DFT results

## Ni5CoFe4Mn2 in Pmm2
PET-OMat-S (machine-learned potential) results
shear modulus (Hill average): 84.28 GPa
Young's modulus (Hill average): 206.9 GPa
Poisson's ratio (Hill average): 0.228
longitudinal speed of sound in a polycrystal: 5.285 km/s
transverse speed of sound in a polycrystal: 3.138 km/s
elastic Debye temperature: 464.0 K

## Cd2CoC10N4O8H14Cl4 in P-1
DFT-r2SCAN results
shear modulus (Hill average): 8.09 GPa
Young's modulus (Hill average): 21.42 GPa
largest spin moment on one atom: 2.672 μB
Poisson's ratio (Hill average): 0.324
longitudinal speed of sound in a polycrystal: 3.648 km/s
transverse speed of sound in a polycrystal: 1.862 km/s

## Al3GaIn3Sb7 in R3m
PET-OMAD-S+D3(BJ) (machine-learned potential) results
shear modulus (Hill average): 23.91 GPa
Young's modulus (Hill average): 62.00 GPa
elastic constant C11: 87.37 GPa
elastic constant C12: 33.77 GPa
elastic constant C13: 29.95 GPa
elastic constant C33: 94.78 GPa

## RhIrBaO6 in P-31c
MACE-MPA-0 (machine-learned potential) results
shear modulus (Hill average): 27.61 GPa
Young's modulus (Hill average): 74.44 GPa
highest zone-centre vibration of the computed cell: 597.6 cm⁻¹
energy relative to the P312 order: 0.420 meV/atom
Poisson's ratio (Hill average): 0.348
longitudinal speed of sound in a polycrystal: 4.377 km/s

## Mg2AsBiO6 in R3
MACE-MPA-0 (machine-learned potential) results
shear modulus (Hill average): 60.59 GPa
Young's modulus (Hill average): 158.1 GPa
elastic constant C11: 238.9 GPa
elastic constant C12: 104.9 GPa
elastic constant C13: 83.24 GPa
elastic constant C33: 199.3 GPa

## Ni2PtCo7 in P3m1
MACE-MPA-0 (machine-learned potential) results
shear modulus (Hill average): 93.45 GPa
Young's modulus (Hill average): 242.7 GPa
elastic constant C11: 348.2 GPa
elastic constant C12: 148.6 GPa
elastic constant C13: 112.0 GPa
elastic constant C33: 365.6 GPa

## PtNa2O3 in C2/m
MACE-MPA-0 (machine-learned potential) results
shear modulus (Hill average): 48.15 GPa
Young's modulus (Hill average): 122.0 GPa
Poisson's ratio (Hill average): 0.267
longitudinal speed of sound in a polycrystal: 4.734 km/s
transverse speed of sound in a polycrystal: 2.667 km/s
elastic Debye temperature: 387.8 K

## HgSn2SeTe2 in I4/mmm
SevenNet-l3i5 (machine-learned potential) results
shear modulus (Hill average): 11.27 GPa
Young's modulus (Hill average): 29.15 GPa
elastic constant C11: 44.08 GPa
elastic constant C12: 23.33 GPa
elastic constant C13: -1.40 GPa
elastic constant C33: 83.34 GPa

## Cd6SSe4Te in P3m1
Stillinger-Weber (force field) results
shear modulus (Hill average): 29.27 GPa
Young's modulus (Hill average): 73.89 GPa
elastic constant C11: 90.82 GPa
elastic constant C12: 32.80 GPa
elastic constant C13: 29.95 GPa
elastic constant C33: 99.00 GPa

## MgNi6Ga in P4/mmm
MACE-MPA-0 (machine-learned potential) results
shear modulus (Hill average): 65.70 GPa
Young's modulus (Hill average): 170.7 GPa
elastic constant C11: 191.7 GPa
elastic constant C12: 114.5 GPa
elastic constant C13: 119.8 GPa
elastic constant C33: 183.2 GPa

## PtPd3Ni4 in I4/mmm
SevenNet-l3i5 (machine-learned potential) results
shear modulus (Hill average): 65.56 GPa
Young's modulus (Hill average): 175.6 GPa
elastic constant C11: 242.2 GPa
elastic constant C12: 151.9 GPa
elastic constant C13: 158.1 GPa
elastic constant C33: 215.8 GPa

## AgLi8 in I4/mmm
PET-OMat-S (machine-learned potential) results
shear modulus (Hill average): 7.85 GPa
Young's modulus (Hill average): 20.49 GPa
elastic constant C11: 30.44 GPa
elastic constant C12: 7.00 GPa
elastic constant C13: 14.91 GPa
elastic constant C33: 22.89 GPa

## AlCu4La5 in P4/mmm
DFT-r2SCAN results
shear modulus (Hill average): 23.20 GPa
Young's modulus (Hill average): 61.00 GPa
elastic constant C11: 84.39 GPa
elastic constant C12: 37.96 GPa
elastic constant C13: 42.47 GPa
elastic constant C33: 78.55 GPa

## AlGaInN3 in I4mm
PET-MAD-S 1.6 (machine-learned potential) results
shear modulus (Hill average): 103.3 GPa
Young's modulus (Hill average): 262.8 GPa
elastic constant C11: 523.0 GPa
elastic constant C12: 45.92 GPa
elastic constant C13: 116.3 GPa
elastic constant C33: 222.1 GPa

## YCaSe2 in R-3m
SevenNet-l3i5 (machine-learned potential) results
shear modulus (Hill average): 24.91 GPa
Young's modulus (Hill average): 65.02 GPa
elastic constant C11: 86.79 GPa
elastic constant C12: 33.28 GPa
elastic constant C13: 45.71 GPa
elastic constant C33: 77.68 GPa

## Al5Zn3Sr2 in P-4m2
PET-OMAD-S (machine-learned potential) results
shear modulus (Hill average): 32.38 GPa
Young's modulus (Hill average): 80.87 GPa
elastic constant C11: 88.16 GPa
elastic constant C12: 29.68 GPa
elastic constant C13: 39.74 GPa
elastic constant C33: 89.15 GPa

## Ti3Te in Pm-3n
PET-MAD-S 1.6 (machine-learned potential) results
shear modulus (Hill average): 55.07 GPa
Young's modulus (Hill average): 143.2 GPa
elastic constant C11: 220.0 GPa
elastic constant C12: 68.68 GPa
elastic constant C44: 44.43 GPa
Poisson's ratio (Hill average): 0.300

## Ru6NbTi5 in Immm
PET-OMAD-S (machine-learned potential) results
shear modulus (Hill average): 98.77 GPa
Young's modulus (Hill average): 256.5 GPa
Poisson's ratio (Hill average): 0.298
longitudinal speed of sound in a polycrystal: 6.166 km/s
transverse speed of sound in a polycrystal: 3.305 km/s
elastic Debye temperature: 452.1 K

## PtPdCo6Zr8 in P2/m
SevenNet-l3i5 (machine-learned potential) results
remark: doubtful: it relaxed to a cell whose proportions differ from the given one's by over 8%
shear modulus (Hill average): 26.63 GPa
Young's modulus (Hill average): 75.37 GPa
Poisson's ratio (Hill average): 0.415
longitudinal speed of sound in a polycrystal: 4.654 km/s
transverse speed of sound in a polycrystal: 1.776 km/s
elastic Debye temperature: 233.2 K

## AcLi3As2 in P-3m1
SevenNet-l3i5 (machine-learned potential) results
shear modulus (Hill average): 20.56 GPa
Young's modulus (Hill average): 53.32 GPa
elastic constant C11: 80.89 GPa
elastic constant C12: 20.52 GPa
elastic constant C13: 26.84 GPa
elastic constant C33: 83.04 GPa

## KScTe2 in R-3m
DFT-PBEsol results
shear modulus (Hill average): 20.03 GPa
Young's modulus (Hill average): 50.06 GPa
elastic constant C11: 63.15 GPa
elastic constant C12: 17.71 GPa
elastic constant C13: 20.64 GPa

## MgO in Fm-3m
DFT-PBEsol results
shear modulus (Hill average): 125.4 GPa
Young's modulus (Hill average): 297.5 GPa
elastic constant C11: 293.4 GPa
elastic constant C12: 90.35 GPa
elastic constant C44: 144.4 GPa
expt.: shear modulus 131 GPa (periclase, 298 K, isotropic aggregate (VRH)), Young's modulus 310 GPa (ceramic, 298 K), C11 297.8 GPa (293 K), C12 95 GPa (periclase, single crystal), C44 155 GPa (periclase, single crystal, 298 K, adiabatic)

## Sn2ZnPbSeS3 in Cm
PET-OMat-S (machine-learned potential) results
remark: doubtful: it relaxed to a cell whose proportions differ from the given one's by over 8%
shear modulus (Hill average): 8.42 GPa
Young's modulus (Hill average): 20.62 GPa
Poisson's ratio (Hill average): 0.225
longitudinal speed of sound in a polycrystal: 2.128 km/s
transverse speed of sound in a polycrystal: 1.268 km/s
elastic Debye temperature: 139.0 K

## Mo7Ta in P4/mmm
PET-MAD-S 1.6 (machine-learned potential) results
shear modulus (Hill average): 95.65 GPa
Young's modulus (Hill average): 242.7 GPa
elastic constant C11: 301.5 GPa
elastic constant C12: 115.1 GPa
elastic constant C13: 108.0 GPa
elastic constant C33: 310.2 GPa